Computed values

ordered Zr0.5Ti0.5O2 (P21212) | r2SCAN | total (electronic + ionic) dielectric constant 72.9; vs experiment: Zr0.5Ti0.5O2 (Pbcn): static permittivity 42
Sr2Al6O11 (Pnnm) | r2SCAN | total (electronic + ionic) dielectric constant 10.7